DFT results

At the r²SCAN level, BaAu2Zn2 (I4/mmm) shows a mean Bader charge (Ba) of 1.34 e, a mean Bader charge (Au) of -0.98 e and a mean Bader charge (Zn) of 0.31 e.